Calculated properties

* TaNbPt₂Pd₈ [C2/m, no. 12], +1.5% uniaxial strain along [100]: r²SCAN (remark: without LO-TO splitting) maximum zone-center phonon frequency (no LO-TO splitting) 211 cm⁻¹
* AuCoSe₂ [P6₃/mmc, no. 194]: r²SCAN computed band gap 0.00 eV
* AgAlSiSe₄ [I4̄, no. 82]: PBEsol (remark: without LO-TO splitting) maximum zone-center phonon frequency (no LO-TO splitting) 414 cm⁻¹
* Li₂BaCaAs₂ [P3̄m1, no. 164]: PBE0 computed minimum vertical band gap 2.290 eV
* Co₂NiAl₃ [C2/m, no. 12], -3% biaxial strain in the (001) plane: BEEF-vdW computed band gap 0.00 eV
* MgGeP2 [P-4m2]: SevenNet-0 (machine-learned potential) average volume per atom 22.5 Å3/atom
* MgZnSn₂As₄ [I4̄, no. 82], +2% biaxial strain in the (100) plane, other dimensions held: PET-OMat-S (machine-learned potential) frequency of the lowest Γ-point optical mode (negative values denote imaginary frequencies) 60.97 cm⁻¹
* MgPtPdGe [Pmmm, no. 47]: r²SCAN E_f -0.57 eV atom⁻¹
* Sb2SeSTe [Cc]: r²SCAN (remark: doubtful) harmonic mean of the directional hole effective masses 0.863 m_0
* Rb₂TlCO₃F [P2₁/m, no. 11]: HSE06 computed band gap 4.96 eV
* Pb₂Sn₃HgSe₆ [Cm, no. 8]: r²SCAN (remark: without LO-TO splitting) maximum zone-center phonon frequency (no LO-TO splitting) 175 cm⁻¹
* calcium dihydride (CaH₂) [P4₂/mnm, no. 136]: RPA@r²SCAN energy relative to the Pnma phase 94.38 meV/atom
* PbCd₃TeSSe₂ [Cm, no. 8]: PBEsol Debye temperature (elastic) 145.4 K
* WMo₂Ta [P4/mmm, no. 123]: PET-OMAD-S (machine-learned potential) K_0 248 GPa
* K₂Na₂TiTe₄ [C222, no. 21], +1% biaxial strain in the (100) plane: HSE06 average volume per atom 42.6 Å3/atom
* PbSi3C3Sn [Pm]: r²SCAN frequency of the lowest Γ-point optical mode (negative values denote imaginary frequencies) 71.48 cm⁻¹